Simulation summary

With r²SCAN on r²SCAN+rVV10 geometries, we obtain for an isolated slab with 6 metal-atom layers built from bulk ferroelectric Pca21 Hf0.5Zr0.5O2 in the (111) orientation (alternating hafnium and zirconium planes, polar direction c, 1 by 2 cell of area 91 Å² in which the positive face gains 2 OH⁻ and the negative face gains 2 H⁺) (remark: not checked against measurements; sensitive to the arrangement of H) a vacuum level at the polarization's positive face minus that at its negative face of 0.64 eV.
Calculations on an isolated slab with 8 metal-atom layers built from bulk ferroelectric Pca21 HfO2 in the (011) orientation (unpassivated film, in-plane lattice biaxially strained by +1.5%, c is the polar axis) with r²SCAN+rVV10 (remark: not checked against measurements; it may have no barrier to the lower form; only metastable) yield a vacuum level at the polarization's positive face minus that at its negative face of -1.72 eV.
Calculations on an isolated slab with 8 metal-atom layers built from bulk ferroelectric Pca21 ZrO2 in the (001) orientation (polar axis along c, 2 H2O adsorbed on each surface and 1 H⁺ transferred from the positive to the negative surface per 27 Å² cell) with r²SCAN on r²SCAN+rVV10 geometries (remark: not checked against measurements; sensitive to the arrangement of H) yield a vacuum level at the polarization's positive face minus that at its negative face of 0.63 eV.